{"formula": "antipolar orthorhombic (Pbca) HfO₂ co-doped with 6.25 cat.% Y and 6.25 cat.% Ta", "case": "ε_xx = ε_yy = 0% referred to the polar phase's (001) plane, this phase's own lowest-energy orientation, one SQS realization, Hf₂₈Y₂Ta₂O₆₄", "xc": "r2SCAN", "remark": "not checked against measurements", "energy relative to the polar Pca21 film [meV per formula unit]": -13.4}
{"formula": "tetragonal (P42/nmc) ZrO2 with La on 6.25% of the cation sites and Ta on 6.25% of the cation sites", "case": "clamped to the polar phase's (001) plane at 0% biaxial strain, in its own lowest orientation, one quasi-random Zr28La2Ta2O64 cell", "xc": "r²SCAN+rVV10", "remark": "this method missed its lab check", "energy relative to the polar Pca21 film [meV per formula unit]": 11.4}
{"formula": "ZrO₂ in the antipolar orthorhombic phase, space group Pbca (No. 61)", "case": "-2% biaxial strain relative to the polar phase's (011) plane, lowest-energy orientation for this phase", "xc": "r2SCAN", "remark": "not checked against measurements", "energy relative to the polar Pca21 film [meV per formula unit]": -15.2}
{"formula": "Pbcn-phase HfO₂ with Al substituting 12.5% of the cations, compensated by O vacancies at 3.12% of O sites", "case": "ε_xx = ε_yy = -2% referred to the polar phase's (001) plane, this phase's own lowest-energy orientation, one SQS realization, Hf₂₈Al₄O₆₂", "xc": "r²SCAN+rVV10", "remark": "not checked against measurements; a more distorted form of the stress-free polar phase is lower", "energy relative to the polar Pca21 film [meV per formula unit]": -22.1}
{"formula": "antipolar orthorhombic (Pbca) Hf0.5Zr0.5O2 with Gd on 12.5% of the cation sites and compensating vacancies on 3.12% of the O sites", "case": "clamped to the polar phase's (111) plane at -2% biaxial strain, in its own lowest orientation, one quasi-random Hf14Zr14Gd4O62 cell", "xc": "r²SCAN+rVV10", "remark": "not checked against measurements", "energy relative to the polar Pca21 film [meV per formula unit]": 5.1}
{"formula": "polar orthorhombic ZrO₂ (space group 29) with cation-site Nd at 6.25% and compensating O vacancies on 1.56% of the O sublattice", "case": "ε_xx = ε_yy = -2% referred to the polar phase's (001) plane, this phase's own lowest-energy orientation, one SQS realization, Zr₃₀Nd₂O₆₃", "xc": "r²SCAN+rVV10", "remark": "not checked against measurements", "energy relative to the polar Pca21 film [meV per formula unit]": -23.0}
{"formula": "polar orthorhombic (Pca21) Hf0.5Zr0.5O2 with Mg on 6.25% of the cation sites and compensating vacancies on 3.12% of the O sites", "case": "clamped to the polar phase's (001) plane at +2% biaxial strain, in its own lowest orientation, one quasi-random Hf15Zr15Mg2O62 cell", "xc": "LDA", "remark": "not checked against measurements", "energy relative to the polar Pca21 film [meV per formula unit]": -13.5}
{"formula": "O-deficient, Ba-doped monoclinic ZrO₂ (P21/c), 6.25% of cation sites holding Ba and 3.12% of O sites empty for charge neutrality", "case": "ε_xx = ε_yy = -2% referred to the polar phase's (111) plane, this phase's own lowest-energy orientation, one SQS realization, Zr₃₀Ba₂O₆₂", "xc": "r2SCAN", "remark": "not checked against measurements", "energy relative to the polar Pca21 film [meV per formula unit]": 26.1}
{"formula": "polar orthorhombic Hf₀.₅Zr₀.₅O₂ (space group 29) with cation-site Ba at 6.25% and compensating O vacancies on 3.12% of the O sublattice", "case": "ε_xx = ε_yy = -2% referred to the polar phase's (111) plane, this phase's own lowest-energy orientation, one SQS realization, Hf₁₅Zr₁₅Ba₂O₆₂", "xc": "HSE06 on r²SCAN+rVV10 geometries", "remark": "not checked against measurements", "energy relative to the polar Pca21 film [meV per formula unit]": 0.0}
{"formula": "tin-doped Hf₀.₅Zr₀.₅O₂, antipolar orthorhombic phase (Pbca), dopant concentration 6.25% of cation sites", "case": "ε_xx = ε_yy = +2% referred to the polar phase's (001) plane, this phase's own lowest-energy orientation, one SQS realization, Hf₁₅Zr₁₅Sn₂O₆₄", "xc": "r²SCAN+rVV10", "remark": "not checked against measurements", "energy relative to the polar Pca21 film [meV per formula unit]": -16.4}
{"formula": "Ba-doped tetragonal (P42/nmc) Hf₀.₅Zr₀.₅O₂ with Ba on 3.12% of cation sites and compensating vacancies on 1.56% of O sites", "case": "ε_xx = ε_yy = -2% referred to the polar phase's (001) plane, this phase's own lowest-energy orientation, one SQS realization, Zr₁₆Hf₁₅BaO₆₃", "xc": "r2SCAN", "remark": "the same calculation in r2SCAN+rVV10 missed its lab check; the tetragonal cell is distorted, and is tetragonal only on average", "energy relative to the polar Pca21 film [meV per formula unit]": 43.7}
{"formula": "tetragonal (P42/nmc) ZrO₂ with uncompensated O vacancies on 1.56% of the O sites", "case": "epitaxially matched to polar-phase (111) at +2% in-plane biaxial strain, oriented to minimize its own energy, Zr₃₂O₆₃ cell", "xc": "HSE06 on r²SCAN+rVV10 geometries", "remark": "the same calculation in r2SCAN+rVV10 missed its lab check", "energy relative to the polar Pca21 film [meV per formula unit]": 21.7}
{"formula": "Y-doped tetragonal (P42/nmc) Hf₀.₅Zr₀.₅O₂ with Y on 12.5% of cation sites and compensating vacancies on 3.12% of O sites", "case": "ε_xx = ε_yy = -2% referred to the polar phase's (001) plane, this phase's own lowest-energy orientation, one SQS realization, Hf₁₄Zr₁₄Y₄O₆₂", "xc": "HSE06 on r²SCAN+rVV10 geometries", "remark": "the same calculation in r2SCAN+rVV10 missed its lab check", "energy relative to the polar Pca21 film [meV per formula unit]": -23.7}
{"formula": "O-deficient, Ga-doped monoclinic ZrO₂ (P21/c), 6.25% of cation sites holding Ga and 1.56% of O sites empty for charge neutrality", "case": "ε_xx = ε_yy = -3% referred to the polar phase's (001) plane, this phase's own lowest-energy orientation, one SQS realization, Zr₃₀Ga₂O₆₃", "xc": "r²SCAN+rVV10", "remark": "not checked against measurements", "energy relative to the polar Pca21 film [meV per formula unit]": -25.0}